First-principles data

Lu$_3$As$_2$Se (Immm), start: r²SCAN; G0W0@r2SCAN; inelastic lifetime τ of 2 eV electrons in the G0W0 approximation: 7.6 fs; electron λ$_{inel}$ (2 eV, G₀W₀): 5.1 nm; G0W0 quasiparticle lifetime of holes 2 eV below the Fermi level: 20.6 fs; inelastic scattering length of holes at 2 eV in the G0W0 approximation: 9.2 nm; electron λ$_{inel}$ (5 eV, G₀W₀): 1.0 nm
LiMg2InS4 (P2/m); DFT-HSE06; calculated smallest valence-to-conduction band separation at the same k-point: 1.45 eV
Hf$_2$TiO$_6$ (Pbcn); DFT-r2SCAN; ΔE$_f$: -3.65 eV atom⁻¹
Ba$_2$Te$_7$O$_{16}$ (P2); DFT-HSE06; magnetic moment: 0.00 μ_B/atom
K$_3$CuO (Pm-3m); DFT-r2SCAN (remark: without LO-TO splitting); ω$_{max}$(Γ): 233 cm⁻¹
BaAg4Al (P-6m2); DFT-r2SCAN; ΔE$_f$: -0.16 eV atom⁻¹
PbSb$_2$B$_6$N$_6$Te (P3); rev-vdW-DF2; ΔE$_f$: -1.01 eV atom⁻¹
Na$_6$LaSb$_3$ (Immm); AMSET without the carriers' screening of phonons (r2SCAN's bands fitted to HSE06's, with spin-orbit coupling); μ$_n$ at 900 K from AMSET: 9 cm²/(V s); maximum n-type power factor at 900 K (AMSET): 5.2 μW/(cm K²); n-type Seebeck coefficient S (10¹⁹ cm⁻³, 900 K, AMSET): -340 μV K⁻¹; maximum figure of merit zT under electron doping at 900 K using an assumed lattice thermal conductivity: 0.30; AMSET-calculated n-type mobility at 900 K along the axis with the second-highest mobility: 9 cm²/(V s); intrinsic electron–polar-phonon scattering rate at 900 K: 421.6 per ps
Ti$_9$Ge$_2$N$_8$ (P-3m1); DFT-r2SCAN; magnetic moment: 0.00 μ_B/atom
Y$_5$Bi$_2$O$_6$F$_9$ (C2), temperature: 300; Boltzmann equation in PET-MAD, on a structure that the potential relaxed and DFT didn't; mean LTC at 300 K (phonon Boltzmann equation, machine-learned force field): 1.41 W/m-K; MLIP-BTE average κ$_{lat}$ at 300 K with no isotope scattering: 1.41 W/m-K; average phonon linewidth-to-frequency ratio at 300 K from the Boltzmann transport equation with a machine-learned interatomic potential: 5.40 %; coherence fraction κ$_C$/κ$_L$ at 300 K (MLIP, BTE): 56.59 %; relative contribution of four-phonon processes to the scattering of heat-carrying modes at 300 K, from the Boltzmann transport equation with a machine-learned potential: 7.5 %; phonon mean-free-path at a normalised accumulated thermal conductivity of 0.5 at 300 K (Peierls–Boltzmann equation, ML interatomic potential): 8.2 nm
TeSeO$_4$ (P4$_2$/m); r2SCAN+D4; energy relative to competing phases: 25 meV atom⁻¹
Sc2WC3 (C2/m); DFT-r2SCAN; magnetic moment: 0.00 μ_B/atom